Computed values

Within r²SCAN+rVV10, KBiSe2 (#15) is found to have an E_b (hydrogenic donor) of 2.1 meV, an orbit radius of a donor electron in the hydrogenic model of 74.7 Å and a static relative permittivity ε_r screening a point charge of 48.6.
Tl3AsSe3 (R3m) was studied in r²SCAN+rVV10, where its E_b (hydrogenic donor) equals 8.4 meV, its orbit radius of a donor electron in the hydrogenic model equals 35.8 Å and its static relative permittivity ε_r screening a point charge equals 23.9.
Ca3MgTe4 (#166) was studied in r²SCAN+rVV10, where its E_b (hydrogenic donor) equals 42.5 meV, its orbit radius of a donor electron in the hydrogenic model equals 12.6 Å and its static relative permittivity ε_r screening a point charge equals 13.2.
InSbO4 (#109) was studied in r2SCAN, where its E_b (hydrogenic donor) equals 24.27 meV, its orbit radius of a donor electron in the hydrogenic model equals 23.9 Å and its static relative permittivity ε_r screening a point charge equals 12.4.
Within r2SCAN, Hg2ZnS3 (#36) is found to have an E_b (hydrogenic donor) of 4.9 meV, an orbit radius of a donor electron in the hydrogenic model of 94.4 Å and a static relative permittivity ε_r screening a point charge of 15.6.
BaCu2Se2 (#62) was studied in r2SCAN, where its E_b (hydrogenic donor) equals 12.5 meV, its orbit radius of a donor electron in the hydrogenic model equals 33.9 Å and its static relative permittivity ε_r screening a point charge equals 16.7.
Cu2InAlSe3S (P1) was studied in r2SCAN, where its E_b (hydrogenic donor) equals 16.4 meV, its orbit radius of a donor electron in the hydrogenic model equals 41.6 Å and its static relative permittivity ε_r screening a point charge equals 10.5.
Within r²SCAN+rVV10, Sr4MgTe5 (R-3m) is found to have an E_b (hydrogenic donor) of 47.5 meV, an orbit radius of a donor electron in the hydrogenic model of 12.0 Å and a static relative permittivity ε_r screening a point charge of 12.5.
Within r2SCAN, CaAl2C2 (#164) is found to have an E_b (hydrogenic donor) of 27.5 meV, an orbit radius of a donor electron in the hydrogenic model of 14.3 Å and a static relative permittivity ε_r screening a point charge of 17.2.
InSiSe3 (P-31m) was studied in r²SCAN+rVV10, where its E_b (hydrogenic donor) equals 14.6 meV, its orbit radius of a donor electron in the hydrogenic model equals 40.3 Å and its static relative permittivity ε_r screening a point charge equals 12.4.
Na2Pb2TeSe2 (R-3m) was studied in r²SCAN+rVV10, where its E_b (hydrogenic donor) equals 1.8 meV, its orbit radius of a donor electron in the hydrogenic model equals 78.0 Å and its static relative permittivity ε_r screening a point charge equals 55.0.
Within r2SCAN, Li3Zn2SbO6 (#12) is found to have an E_b (hydrogenic donor) of 24.7 meV, an orbit radius of a donor electron in the hydrogenic model of 15.5 Å and a static relative permittivity ε_r screening a point charge of 18.6.